Calculated properties

compound & system & method & remark & a_iso(¹¹⁵In) [MHz] & A_min(¹¹⁵In) (hyperfine principal value of smallest magnitude) [MHz] & ¹¹⁵In hyperfine interaction along the principal axis of second-strongest coupling [MHz] & principal ¹¹⁵In hyperfine coupling constant of greatest magnitude [MHz] \\
\hline
a-In-Zn-O (cation ratio In:Zn = 2:1) & In atom (neighbours O at 2.07, 2.15, 2.20, 2.20, 2.24 and 2.29 Å; nearest metal In at 3.00 Å; 3.66 Å from the defect) at an O vacancy (charge +1; the missing O was bonded to 2 In and 2 Zn; nearest metals In at 1.8 Å, Zn at 2.3 Å, Zn at 2.6 Å, In at 2.6 Å and Zn at 3.3 Å) & HSE06 on r2SCAN geometries & not checked against measurements; a learned potential made the glass; it may ionize in a larger cell; this method's Ga and In couplings were 30 to 70% too small in two measured radicals; the isotropic part lacks core polarization; this form is never the stable one in HSE06 & 107 & 103 & 103 & 117 \\
amorphous InGaZnO₄ with a low mass density of 4.75 g cm⁻³ & In atom (neighbours O at 2.04, 2.06, 2.07 and 2.09 Å; nearest metal In at 3.04 Å; 2.32 Å from the defect) at an O vacancy (charge +1; the missing O was bonded to 2 In and 1 Ga; nearest metals Ga at 1.8 Å, In at 2.3 Å, In at 2.6 Å, Zn at 2.7 Å and Ga at 3.1 Å) & HSE06 on r2SCAN geometries & not checked against measurements; a learned potential made the glass; this method's Ga and In couplings were 30 to 70% too small in two measured radicals; the isotropic part lacks core polarization; this form is never the stable one in HSE06 & 247 & 233 & 237 & 272 \\
amorphous In-Ga-Zn oxide (In:Ga:Zn = 2:1:3) & In atom (neighbours O at 2.11, 2.13, 2.18, 2.22, 2.27 and 2.36 Å; nearest metal In at 3.07 Å; 4.39 Å from the defect) at an O vacancy holding one H (charge 0; as H on metal; the missing O was bonded to 2 In, 1 Ga and 1 Zn; nearest metals In at 1.7 Å, In at 1.8 Å, Ga at 2.5 Å, Zn at 2.6 Å and Zn at 3.2 Å) & LAK on r2SCAN geometries & not checked against measurements; a learned potential made the glass; the isotropic part lacks core polarization; this form is never the stable one in HSE06 & -28.5 & -27.6 & -28.6 & -29.1 \\
amorphous In-Ga-Zn-O (In:Ga:Zn = 2:1:1) & In atom (neighbours O at 2.10, 2.24, 2.26, 2.27, 2.31 and 2.35 Å; nearest metal Ga at 3.10 Å; 4.53 Å from the defect) at an O vacancy (charge +1; the missing O was bonded to 2 In and 1 Ga; nearest metals In at 2.0 Å, In at 2.1 Å, Ga at 2.8 Å, Zn at 3.7 Å and Ga at 3.8 Å) & LAK on r2SCAN geometries & not checked against measurements; a learned potential made the glass; the isotropic part lacks core polarization; this form is never the stable one in HSE06 & 21.6 & 21.1 & 21.5 & 22.1 \\
amorphous In-Ga-Zn-O (In:Ga:Zn = 3:2:1) & In atom (neighbours O at 2.13, 2.15, 2.16, 2.17, 2.18 and 2.42 Å; nearest metal Ga at 2.86 Å; 5.12 Å from the defect) at an O vacancy holding one H (charge 0; as H on metal; the missing O was bonded to 1 Ga and 3 Zn; nearest metals Zn at 1.7 Å, Ga at 1.8 Å, Zn at 2.0 Å, In at 3.2 Å and Ga at 3.5 Å) & HSE06 on r2SCAN geometries & not checked against measurements; a learned potential made the glass; this method's Ga and In couplings were 30 to 70% too small in two measured radicals; the isotropic part lacks core polarization; this form is never the stable one in HSE06 & 42.2 & 38.5 & 38.9 & 49.3 \\
amorphous In-Ga oxide (In:Ga = 1:1) & In atom (neighbours O at 2.11, 2.17, 2.20, 2.22, 2.22 and 2.22 Å; nearest metal Ga at 3.02 Å; 5.08 Å from the defect) at an O vacancy (charge +1; the missing O was bonded to 1 In and 2 Ga; nearest metals Ga at 1.8 Å, Ga at 1.9 Å, In at 2.3 Å, In at 3.5 Å and Ga at 3.6 Å) & LAK on r2SCAN geometries & not checked against measurements; a learned potential made the glass; the isotropic part lacks core polarization; this form is never the stable one in HSE06 & 43.9 & 41.7 & 41.8 & 48.3 \\
amorphous In-Ga oxide (In:Ga = 1:2) & In atom (neighbours O at 2.15, 2.15, 2.16, 2.20, 2.21 and 2.63 Å; nearest metal Ga at 3.13 Å; 4.08 Å from the defect) at an O vacancy holding one H (charge 0; as H on metal; the missing O was bonded to 2 In and 1 Ga; nearest metals Ga at 1.6 Å, In at 2.2 Å, In at 2.7 Å, Ga at 3.1 Å and Ga at 3.4 Å) & LAK on r2SCAN geometries & not checked against measurements; a learned potential made the glass; the isotropic part lacks core polarization; this form is never the stable one in HSE06 & 81.0 & 77.0 & 79.0 & 87.0 \\
amorphous In-Ga-Zn-O (In:Ga:Zn = 1:2:1) & In atom (neighbours O at 2.11, 2.15, 2.19, 2.23, 2.25 and 2.49 Å; nearest metal Ga at 3.20 Å; 4.5 Å from the defect) at an O vacancy holding one H (charge 0; as H on metal; the missing O was bonded to 1 In, 1 Ga and 1 Zn; nearest metals Ga at 1.8 Å, In at 2.1 Å, Zn at 2.5 Å, Ga at 2.9 Å and Zn at 3.1 Å) & LAK on r2SCAN geometries & not checked against measurements; a learned potential made the glass; it may ionize in a larger cell; the isotropic part lacks core polarization; this form is never the stable one in HSE06 & 210 & 206 & 206 & 218 \\